DFT results

According to DFT (r2SCAN), intermetallic Ba2Pt2In3Sn (Cm) has an ωp of 3.57 eV, an RMS Fermi velocity of 5.02 ×10⁵ m/s, a ρλ of 20.7 ×10⁻¹⁶ Ω m², a minimum plasma frequency of 3.07 eV, a ħω_p (max) of 4.09 eV and a best-axis ρλ of 16.3 ×10⁻¹⁶ Ω m².
At the DFT (r2SCAN) level, intermetallic La3Sc4Ga4 (Immm) (remark: metallic, and in good metals electrons carry most of the heat) shows a bulk-to-shear modulus ratio of 2.09, a compressional wave velocity of 4.27 km/s, a transverse acoustic velocity of 2.31 km/s, an average sound speed v_avg of 2.58 km/s, a characteristic Debye temperature Θ of 262 K and a minimal lattice thermal conductivity (k_min) of 0.57 W/(m·K).
At the r2SCAN+rVV10 level, La4YAs5 (I4/m) shows a principal component of the electric field gradient at the lanthanum site of 1.79 ×10²¹ V/m², a La quadrupolar asymmetry parameter ηQ of 0.12, an absolute value of the nuclear quadrupole coupling constant of lanthanum of 8.92 MHz, a highest-frequency La NQR line of 1.91 MHz, a principal component of the electric field gradient at the yttrium site of 2.59 ×10²¹ V/m² and an Y quadrupolar asymmetry parameter ηQ of 0.00.
At the DFT (r2SCAN) level, intermetallic RuPt2 (Immm) shows a Ru 4d partial density of states at the Fermi level per eV per Ru atom of 1.75 and a Pt 5d partial density of states at the Fermi level per eV per Pt atom of 0.91.
At the DFT (r2SCAN) level, La2Au3Ga5 (Ibam) shows an absorption cross section per particle volume (C_abs/V) for a small sphere immersed in water, 400 to 700 nm of 16 μm²/μm³ and an absorption cross section per particle volume (C_abs/V) for a small sphere immersed in water, 700 to 1350 nm of 6.3 μm²/μm³.
According to r2SCAN + spin-orbit coupling, Rb6BrCl5 (C2/m) has a magnitude of the valence-band spin splitting of 0.00 meV, a linear-in-k valence-band spin-splitting parameter of 0.00 eV Å, a SOC-induced conduction-band spin splitting of 0.00 meV and a spin-splitting coefficient αCB of 0.00 eV Å.
At the r2SCAN+U shifted to the HSE06 gap level, rubidium lead uranium bromide (RbPb2UBr8) (P2/m) shows a computed onset–gap separation (E_onset − E_gap) of 0.23 eV, an optical absorption edge at 10 μm⁻¹ (direct transitions only) of 4.69 eV, a linear absorption coefficient (direct transitions, 589 nm) of 0.00 per μm and a maximum theoretical PV efficiency for a 0.5-micrometer-thick absorber (direct absorption only) of 15.1 %.
At the r2SCAN+rVV10 level, Y5Se5S2 (C2/m) shows a mean Bader charge on yttrium atoms of 1.93 e, a mean Bader charge on selenium atoms of -1.38 e and a mean Bader charge on sulfur atoms of -1.39 e.
According to DFT (r2SCAN), CrRh2Pd (R-3m) has a L* of 87, an a* of 1, a b* coordinate in CIELAB colour space of 0.00 and a C*ab of 1.
At the DFT (r2SCAN) level, scandium phosphide (Sc3P) (Pnma) shows a rigidity modulus of 51.4 GPa, an elastic modulus (E) of 126 GPa, a Poisson's coefficient ν of 0.23, a calculated density of 3.34 g cm⁻³, a K of 76.2 GPa and a universal anisotropy index A^U of 0.57.
According to r2SCAN+rVV10, C12H9NO3 (P-1) has a volume of 10 A^3/atom.
According to DFT (r2SCAN), FeZnGe (Pmmm) has a real part of the dielectric function at 633 nm of 14 and an imaginary part of the dielectric function at 633 nm of 23.
At the DFT (r2SCAN) level, barium rhodium zirconium oxide (Ba3Rh2ZrO9) (P63/mmc) shows a volume magnetization μ0M of 0.11 T and a spin polarization P at the Fermi energy of -100 %.
At the r2SCAN+rVV10 level, bismuth scandium selenide (BiScSe) (P4/nmm) shows a L* of 72, an a* of 3, a b* coordinate in CIELAB colour space of 11 and a C*ab of 11.
According to r2SCAN+rVV10, BaAg2SiSe2S2 (C2) has a compression modulus of 45 GPa.
According to r2SCAN+rVV10, C7H6NNaO3S2 (P212121) has a per-atom electron population of the occupied C(2p) states of 2.8, a band center ε_2p − E_VBM of occupied C states of -5.03 eV, a per-atom electron population of the occupied O(2p) states of 4.9, a band center ε_2p − E_VBM of occupied O states of -4.11 eV, a per-atom electron population of the occupied N(2p) states of 3.8 and a band center ε_2p − E_VBM of occupied N states of -3.57 eV.
According to DFT (r2SCAN), intermetallic SrCaNi10 (Pmmm) has a ρ × λ (worst axis) of 13.6 ×10⁻¹⁶ Ω m² and a spin polarization P of the electric current of 16 %.
At the r2SCAN+rVV10 level, C7H8Br3N (P21/c) shows a mean Bader charge on carbon atoms of 0.14 e, a mean Bader charge on hydrogen atoms of 0.17 e, a mean Bader charge on nitrogen atoms of -1.36 e and a mean Bader charge on bromine atoms of -0.32 e.
At the r2SCAN+rVV10 level, cesium thallium tin chloride (CsTlSn2Cl6) (C2/c) shows a principal component of the electric field gradient at the tin site of -17.5 ×10²¹ V/m² and a Sn quadrupolar asymmetry parameter ηQ of 0.14.
At the DFT (r2SCAN) level, lanthanum nickel carbide (La2Ni5C3) (P4/mbm) shows an ωp of 1.13 eV, an RMS Fermi velocity of 1.79 ×10⁵ m/s, a ρλ of 77.8 ×10⁻¹⁶ Ω m², a minimum plasma frequency of 1.09 eV, a ħω_p (max) of 1.15 eV and a best-axis ρλ of 75.5 ×10⁻¹⁶ Ω m².
At the r2SCAN+rVV10 level, K2IBr (Pmmn) shows a conduction-band density-of-states effective mass of 0.36 m0, a NC (300 K) of 5.5e+18 cm⁻³, an energy difference between the first and second conduction bands of 0.90 eV, a hole effective mass mh* of 2.0 m0, a valence band DOS mass of 2.8 m0 and a hole effective density of states (Nv) at room temperature of 1.2e+20 cm⁻³.
According to DFT (r2SCAN), CaAgScS3 (P21/m) has a principal component of the electric field gradient at the scandium site of 0.90 ×10²¹ V/m², a Sc quadrupolar asymmetry parameter ηQ of 0.53, an absolute value of the nuclear quadrupole coupling constant of scandium of 4.79 MHz and a highest-frequency Sc NQR line of 0.997 MHz.
According to r2SCAN+rVV10, C16H12AgClN2O4S (P-1) has a bulk-to-shear modulus ratio of 3.12, a compressional wave velocity of 3.13 km/s, a transverse acoustic velocity of 1.49 km/s, an average sound speed v_avg of 1.67 km/s, a characteristic Debye temperature Θ of 225 K and a minimal lattice thermal conductivity (k_min) of 0.70 W/(m·K).
At the DFT (r2SCAN) level, intermetallic La9Co2In3 (P-3m1) shows a N(EF) of 0.84 per eV per atom.
At the r2SCAN+U+rVV10 level, potassium calcium manganese bromide (K2CaMnBr6) (R-3) shows a conduction-band density-of-states effective mass of 5.4 m0, a NC (300 K) of 3.1e+20 cm⁻³, an E(next same-spin CB) − E(lowest CB) of 0.02 eV, a hole effective mass mh* of 13 m0, a valence band DOS mass of 15 m0 and a hole effective density of states (Nv) at room temperature of 1.4e+21 cm⁻³.
According to DFT (r2SCAN), intermetallic CaPt2Al2 (I4/mmm) has a volume of 19 A^3/atom.
At the r2SCAN+rVV10 level, Y2SbTe (R3m) shows an imaginary part of the interband dielectric function at 3 eV of 10 and an imaginary part of the interband dielectric function at 5 eV of 9.1.
According to DFT (r2SCAN), tantalum nickel arsenide (Ta2NiAs) (Amm2) has an average Bader volume per Ta atom of 15.0 Å^3, an average Bader volume per Ni atom of 13.3 Å^3 and an average Bader volume per As atom of 17.5 Å^3.
At the DFT (r2SCAN) level, CrAlB (Cmcm) (remark: metallic, and in good metals electrons carry most of the heat) shows a bulk-to-shear modulus ratio of 1.29, a compressional wave velocity of 9.23 km/s, a transverse acoustic velocity of 5.70 km/s, an average sound speed v_avg of 6.29 km/s, a characteristic Debye temperature Θ of 865 K and a minimal lattice thermal conductivity (k_min) of 2.5 W/(m·K).
According to DFT (r2SCAN), intermetallic LaMgAu4Sn2 (R-3m) (remark: metallic, and in good metals electrons carry most of the heat) has a bulk-to-shear modulus ratio of 6.94, a compressional wave velocity of 2.89 km/s, a transverse acoustic velocity of 1.00 km/s, an average sound speed v_avg of 1.14 km/s, a characteristic Debye temperature Θ of 122 K and a minimal lattice thermal conductivity (k_min) of 0.35 W/(m·K).
At the DFT (r2SCAN) level, La2CCl (R-3m) shows a wavelength at the reflectance minimum of 540 nm and a reflectance at the dip of 19 %.
At the DFT (r2SCAN) level, Ca2Rh4GaGe3 (P-4m2) shows a rigidity modulus of 38.1 GPa, an elastic modulus (E) of 104 GPa, a Poisson's coefficient ν of 0.36, a calculated density of 7.27 g cm⁻³, a K of 126 GPa and a universal anisotropy index A^U of 0.28.